Calculated properties

A neutral Zr-on-Hf antisite (site 2 of 2) in Hf4Zr3N7 (space group C2/m) (42-atom cell) was studied in HSE06, where its mean density of states in a window of roughly ±0.4 eV centred on EF equals 0.278 states/eV per atom.
An Al-for-Si substitution in hexagonal Ba2Ga3Si (space group P-6m2, hexagonal) (site fraction 1/4) was studied in r2SCAN, where its mean density of states in a window of roughly ±0.4 eV centred on EF equals 0.487 states/eV per atom.
A Mg-for-In substitution in Heusler HoAg2In (site fraction 1/8) was studied in MS0 (remark: doubtful: the cells may be in different spin or electronic states, so their differences needn't come from the stated change), where its mean density of states in a window of roughly ±0.4 eV centred on EF equals 1.137 states/eV per atom and its spin polarization P close to the Fermi level equals -31.42 %.
A neutral La-site vacancy in tetragonal La2AsSe (space group I4_1/amd, tetragonal) (32 atoms/cell) was studied in HISS, where its mean density of states in a window of roughly ±0.4 eV centred on EF equals 0.247 states/eV per atom.
hexagonal Y2Ni3Cu (space group P6_3/mmc, hexagonal) was studied in N12, where its mean density of states in a window of roughly ±0.4 eV centred on EF equals 0.589 states/eV per atom.
monoclinic Sc4O (space group C2/c, monoclinic) was studied in PBEsol, where its mean density of states in a window of roughly ±0.4 eV centred on EF equals 1.364 states/eV per atom.
A Bi-for-Ca substitution in orthorhombic CaCu2O3 (space group Pmmn, orthorhombic) (site fraction 1/8) was studied in LDA, where its mean density of states in a window of roughly ±0.4 eV centred on EF equals 0.292 states/eV per atom.
rhombohedral Pd3CuO6 (space group R3, rhombohedral) was studied in HISS, where its mean density of states in a window of roughly ±0.4 eV centred on EF equals 0.302 states/eV per atom.